Calculated properties

## Ru2B3 (P63/mmc), Os_Ru, site fraction 1/16
PBEsol results
substitution energy: 0.19 eV